Computed values

HSE06 on r²SCAN geometries run on InGaZnO4 in a low-density amorphous state at 4.75 g/cm³, O atom (bonded to 3 In; 3.28 Å from the defect) at an O vacancy holding one H (charge -1; as H on metal; the missing O was bonded to 2 In and 1 Ga; nearest metals Ga at 1.7 Å, In at 2.6 Å, Ga at 3.2 Å, Zn at 3.3 Å and In at 3.5 Å) (remark: such values missed their lab check; a learned potential made the glass; it may ionize in a larger cell; metals trap two of the electrons, and in HSE06 such forms are almost never as stable as charge +1) finished: quadrupole coupling C_Q of ¹⁷O = 4.43 MHz